ωB97M-V//ωB97X-D3(BJ) gives the gas-phase dissociation InMeEt → InMe + C2H5 (remark: not checked against measurements) a bond dissociation energy (BDE) at 0 K of 0.89 eV.

r²SCAN + Boltzmann transport with a constant mean free path gives NbNiP2 [Pnma] (r2SCAN structure, axes b < a < c) (remark: not checked against measurements) a three-axis average of the transverse orbital MR at a field-mean free path product of 100 T nm of 2.2 %, a three-axis average of the transverse orbital MR at a field-mean free path product of 1000 T nm of 58 %, a longitudinal orbital MR (three-axis average, field × mean free path = 100 T nm) of 0.88 % and a longitudinal orbital MR (three-axis average, field × mean free path = 1000 T nm) of 21 %.

rev-vdW-DF2//r²SCAN+rVV10 gives the reaction Mo(PhEt)2 → C16H19Mo* + H* (by C-H scission; Mo(PhEt)2 = bis(ethylbenzene)molybdenum) at a full inhibitor layer of (dimethylamino)trimethylsilane (bound by SiMe3(NMe2) → SiC5H14N* + ½ H2; 2.0 per nm²), less one molecule per cell, on clean Mo(110) (1.54 nm² cell) (remark: not checked against measurements; a structure isn't fully relaxed) a ΔE_TS (vs. separated reactants) of -2.68 eV, a ΔE‡ shift of the TS level by the inhibitor (inhibited − uninhibited, best site on each) of 0.41 eV and an E(adsorbed products) − E(separated reactants) of -3.06 eV.

DD-RSH-CAM predicts that a ruthenium dopant on a germanium site (RuGe) in alpha-quartz germanium(IV) oxide [P3_121] (remark: not converged with the cell's size; less sure for a partly filled d or f shell; a charge may not be stable; the carriers may be the host's own; the host's gap may be too wide) has a transition level (4+/3+) above E_v of 0.23 eV and a transition level (4+/3+) below E_c of 8.44 eV.

ωB97M-V//r²SCAN+rVV10 gives the etch reaction LaF3(s) + 3 H2(g) → LaH3(g) + 3 HF(g) of LaF3 (bulk) [P-3c1] (remark: only r2SCAN+rVV10 has a lab check's verdict) an energy of the overall reaction per atom removed of 12.09 eV.

r²SCAN + T-matrix and Boltzmann transport gives a substitutional erbium impurity at the indium site in bixbyite In₂O₃ (C2-symmetric In site, neutral, 1e20 defects/cm³) (remark: this method missed its lab check) a phonon thermal conductivity at 200 K of 21.6 W/(m K), a phonon thermal conductivity at 400 K of 9.36 W/(m K) and a phonon thermal conductivity at 600 K of 6.22 W/(m K).

scalar-relativistic CCSD(T) predicts that a two-atom system of uncharged Si and Zr in free space (lowest electronic state found, relative to the separate atoms) (remark: not checked against measurements) has an interatomic potential at 2 Å of -1.511 eV and an interatomic potential at 2.2 Å of -2.433 eV.

harmonic transition-state theory on r²SCAN+rVV10//rev-vdW-DF2 predicts that cyclo[CH(SiI)CHCHCHCH](ads) → Cp(ads) + SiI(ads) on the Si-terminated (111) surface of C54-TiSi2 (remark: the same calculation in rev-vdW-DF2 missed its lab check on barriers; the surface itself rearranges) has a log10 of the reverse rate constant in s⁻¹ at 300 °C, per site at unit coverages of 6.2.

r²SCAN-D4//ωB97X-D3(BJ) predicts that the gas-phase dissociative electron attachment e⁻ + HfF4(AsH3) → HfF3(AsH3) + F⁻ (remark: not checked against measurements) has a thermochemical threshold E_th(0 K) of 3.64 eV.

DFT-PBEsol gives Li2AgSn2 [I4_1/amd] (r2SCAN structure) a ballistic conductance per unit area across the (001) plane of 0.274 ×10¹⁵ S/m², a ballistic conductance per unit area across the (100) plane of 0.375 ×10¹⁵ S/m², a ballistic conductance per unit area across the (110) plane of 0.361 ×10¹⁵ S/m², a ballistic conductance per unit area across the (101) plane of 0.375 ×10¹⁵ S/m² and a ballistic conductance per unit area across the (111) plane of 0.360 ×10¹⁵ S/m².

DFT-HSE06 gives Ta on Si's site in β-Si3N4 [P63/m] (remark: this charge state isn't settled) a shortest Ta–N bond length, q = -2 of 1.99 angstrom, a Δr(Ta) from the lattice site, q = -2 of 0.41 angstrom, a shortest Ta–N bond length, q = -4 of 1.82 angstrom and a Δr(Ta) from the lattice site, q = -4 of 0.75 angstrom.

DFT-r2SCAN gives a vacancy–carbon defect pair (VN–CN) in BN (boron nitride) [F-43m] (charge 0) an average Bader charge of 2 N atoms 2.8 Å from the defect center of -2.21 e, an average Bader charge of 2 N atoms 3.3 Å from the defect center of -2.21 e, an average Bader charge of 2 N atoms 3.4 Å from the defect center of -2.21 e and a Bader charge of one N atom 3.8 Å from the defect center of -2.21 e.